Simulation summary

At the DFT (r2SCAN) level, MgBe2H6 [No. 72] shows a mean Bader basin volume V_Bader of Mg of 6.6 Å^3, a mean Bader basin volume V_Bader of Be of 2.0 Å^3 and a mean Bader basin volume V_Bader of H of 12.6 Å^3.
At the r2SCAN+U level, Mg30ZnVO32 [No. 123] shows a mean Bader basin volume V_Bader of Mg of 4.5 Å^3, a mean Bader basin volume V_Bader of Zn of 8.5 Å^3, a mean Bader basin volume V_Bader of V of 9.4 Å^3 and a mean Bader basin volume V_Bader of O of 13.9 Å^3.
At the DFT (r2SCAN) level, La3AgO6 [No. 10] shows a mean Bader basin volume V_Bader of Ag of 16.5 Å^3, a mean Bader basin volume V_Bader of La of 18.3 Å^3 and a mean Bader basin volume V_Bader of O of 13.9 Å^3.
According to DFT (r2SCAN), K2GeF6 (potassium germanium fluoride) [No. 164] has a mean Bader basin volume V_Bader of K of 18.2 Å^3, a mean Bader basin volume V_Bader of Ge of 5.4 Å^3 and a mean Bader basin volume V_Bader of F of 14.0 Å^3.
According to DFT (r2SCAN), LaYAgZn [No. 99] has a mean Bader basin volume V_Bader of La of 25.5 Å^3, a mean Bader basin volume V_Bader of Y of 17.4 Å^3, a mean Bader basin volume V_Bader of Ag of 30.1 Å^3 and a mean Bader basin volume V_Bader of Zn of 27.3 Å^3.
At the DFT (r2SCAN) level, La6Ni2Au [No. 71] shows a mean Bader basin volume V_Bader of La of 28.7 Å^3, a mean Bader basin volume V_Bader of Ni of 22.9 Å^3 and a mean Bader basin volume V_Bader of Au of 38.8 Å^3.
According to DFT (r2SCAN), BaPd6Ge4 [P-6m2] has a mean Bader basin volume V_Bader of Ba of 22.9 Å^3, a mean Bader basin volume V_Bader of Pd of 17.7 Å^3 and a mean Bader basin volume V_Bader of Ge of 15.4 Å^3.
According to DFT (r2SCAN), Au4Ga3 [I4/mmm] has a mean Bader basin volume V_Bader of Au of 20.4 Å^3 and a mean Bader basin volume V_Bader of Ga of 13.3 Å^3.